crystal & theory & log10 of the contact resistivity in Ω cm² \\
\hline
B for Si in plane 3 (site 1, with 4 Si as neighbours) at a contact of amorphous Ti0.50Si0.50 on Si, sample 21 & a tunnelling model on r2SCAN (our DFT code, unrelaxed) & -9.41 \\
sample 14 of the Si/amorphous Ti$_{0.50}$Si$_{0.50}$ junction with Si replaced by P at site 11 of the film (neighbour shell of 8 Ti and 1 Si) & a tunnelling model on HSE06 (our DFT code, unrelaxed) & -9.18 \\
Ga for Si in the film (site 7, with 4 Ti, 2 Ge and 2 Si as neighbours) at a contact of amorphous Ti0.33(Si,Ge)0.67 on Si0.5Ge0.5, sample 4 & a tunnelling model on r2SCAN (VASP, relaxed) & -8.90 \\
In_Si at the a-Ti$_{0.33}$Si$_{0.67}$/Si contact (plane 4, site 1, 4 Si neighbours, sample 2) & a tunnelling model on HSE06+SOC & -9.23 \\
a-Ti$_{0.50}$Si$_{0.50}$/Si contact with Si-site As in the film (wide sample #5, site #11, neighbors 4 × Ti, 3 × Si) & a tunnelling model on r2SCAN (VASP, relaxed) & -9.13 \\